Computed values

When RuAl (space group P4/mmm) is calculated with DFT-LDA, the average DOS within approximately ±0.4 eV of the Fermi level is 0.738 states/eV per atom.